First-principles data

At the r2SCAN meta-GGA level, tetragonal W$_{2}$Ru$_{5}$GaB$_{2}$ (tungsten ruthenium gallium boride) (space group P4/mbm, No. 127) shows an electric field gradient V$_{zz}$ at W of -21.7 ×10²¹ V/m², an EFG asymmetry (W) of 0.76, an electric field gradient V$_{zz}$ at Ga of 2.08 ×10²¹ V/m², an EFG asymmetry (Ga) of 0.00, a magnitude of the Ga quadrupole coupling constant of 8.60 MHz and a highest NQR transition frequency for Ga of 4.30 MHz.